According to GGA-PBEsol, Hf<sub>5</sub>CrMn<sub>6</sub> [Immm, no. 71] (remark: doubtful) has a heat of formation of -0.08 eV/atom.
At the PBEsol+SOC level, LaCu3Al2 [P6/mmm] (remark: doubtful: it includes the strain energy of another functional's geometry) shows a heat of formation of -0.30 eV/atom.
At the GGA-PBEsol level, Li7NbO6 [R3] shows a heat of formation of -2.20 eV/atom.
According to GGA-PBEsol, MgAc<sub>2</sub>O<sub>4</sub> [I4/mmm, no. 139] has a heat of formation of -3.24 eV/atom.